Computed values

According to PW91, a substitutional Ge impurity at the P site in strontium copper phosphide SrCuP [P6_3/mmc] (substitution level 1/8) has a density of states N(E) averaged over approximately EF ± 0.4 eV of 0.165 states/eV per atom.
According to MACE-MPA-0 (machine-learned potential), a neutral C vacancy defect in hafnium monocarbide [I4/mmm] (in-plane strain: -0.8% biaxial, plane: (001), cell size: 32 atoms, μ_C at the C-rich limit) has a ΔEf of 1.5 eV.
According to GGA-PBEsol, the (11-20) face of magnesium cadmium sulfide MgCdS2 [P3m1] (t_film = 8.2 Å) has an electron affinity of 3.9 eV.
According to GGA-PBEsol, the lithium cobalt nickel oxide Li2CoNiO4 [Imma] has a length of lattice vector a of 5.606 Å, a lattice constant b of 5.634 Å and a c-axis lattice parameter of 8.189 Å.
At the r²SCAN+D3(BJ) level, an isolated sheet of Hf3S2Se2Te2 [C2/m] (layer count 1) shows an electron affinity of 4.9 eV.
At the r²SCAN level, Rb2SnBr2I4 [Imm2] (remark: doubtful: it includes the strain energy of another functional's geometry) shows a heat of formation of -1.3 eV atom⁻¹.
According to GGA-PBEsol, the (100) surface of HfZrSiGe [Pmn21] (3.8 Å film) has a density of states N(E) averaged over approximately EF ± 0.2 eV of 0.660 states/eV per atom.
At the LDA level, the (001) surface of B20 MnSi [P213] (6.7 Å film) shows a net magnetic moment μ of 0.8 μ_B/atom.